Bi₄RuMn [P2/m, monoclinic]
functional: PBEsol
density of electronic states g(E) within roughly 0.4 eV on either side of the Fermi level: 0.622 states/eV per atom
spin polarization around the Fermi energy: -31.83 %
max. atomic spin moment ms: 2.683 μB

BiSbS₂I₂ [Pmn2₁, orthorhombic]
functional: rev-vdW-DF2
remark: doubtful: the k-points may have missed a band edge, or a crossing of bands
calculated band gap Eg: 1.5 eV

Sr4CaBi2O2 [P4/mmm]
functional: PBEsol
CBM effective mass: 0.14 m_e

Ga₂Zn₂Y [I4/mmm, tetragonal]
functional: LDA
remark: doubtful: it includes the strain energy of another functional's geometry
ΔHf: -0.5 eV/atom

AlCoRh₂, thin film exposing the (112̄0) face, ~8 Å thick, outermost Al replaced by Pt
functional: PBEsol
density of electronic states g(E) within roughly 0.2 eV on either side of the Fermi level: 1.329 states/eV per atom
spin polarization around the Fermi energy: -17.74 %
max. atomic spin moment ms: 1.733 μB

BaNiSi [P4/nmm], (100) surface, 12.0 Å film
functional: optB88-vdW
calculated band gap Eg: 0.0 eV

BaMgH4 [Cmcm]
functional: r2SCAN
ΔHf: -0.5 eV/atom

Pt₂ZrSe₅Te [Cm, monoclinic], isolated sheet, 2 monolayers
functional: r²SCAN+rVV10
remark: doubtful
valence band maximum below the vacuum level: 5.2 eV